Simulation summary

* CsK3Cl4 (space group Pm-3m), +1.6% biaxial strain in the (001) plane: PBE+D3 (remark: doubtful) elastic strain energy 3.091 meV per atom, mean in-plane stress (negative in compression) 0.944 GPa
* orthorhombic ordered Ga₀.₅Al₀.₅Sb₀.₂₅P₀.₂₅As₀.₅ (space group Aem2), biaxial ε∥ = -4.5%, (010) plane: GFN1-xTB (tight binding) elastic strain energy 34.38 meV per atom, mean in-plane stress (negative in compression) -5.206 GPa
* monoclinic In₆P₅Sb (space group Cm), uniaxial [100] strain of -0.5%: GFN1-xTB (tight binding) elastic strain energy 0.091 meV per atom, uniaxial stress (tension positive) -0.215 GPa
* CsAuBr2Cl (space group Cm), +3.38% shear strain between [100] and [010]: MACE-MPA-0 (machine-learned potential) elastic strain energy 0.168 meV per atom, shearing stress (τ) 0.062 GPa